Computed values

| crystal | symmetry | functional | result |
|---|---|---|---|
| CoNiSe3 | R-3 | PBEsol | calculated band-gap energy 0.00 eV |
| Cl3CsGa | Fm-3m, no. 225 | r2SCAN | mass density 3.540 g cm⁻³; mean nearest-neighbor separation 2.704 angstrom; lattice parameter along the a axis 10.51 angstrom; closest interatomic contact involving gallium 2.391 angstrom |